AM05 gives Pt_Si in tribarium silicate (I4/mcm) (1/4 substitution) a net spin moment of the cell of 2.003 μB and a largest spin moment on one atom of 0.757 μB.
r2SCAN+D3(BJ) gives W_Zr in Ruddlesden-Popper Ba2ZrO4 (I4/mmm) (1/5 substitution) a net spin moment of the cell of 2 μB.
rev-vdW-DF2 gives Na_Al (site 1 of 2) in monocalcium aluminate (P2_1/m) (1/8 substitution) a net spin moment of the cell of 2 μB and a largest spin moment on one atom of 0.403 μB.
rVV10 predicts that Mo_I⁰ (site 2 of 4) in molybdenum triiodide (Pmmn) (supercell size: 32 atoms) (remark: doubtful) has a net spin moment of the cell of 1 μB and a largest spin moment on one atom of 1.845 μB.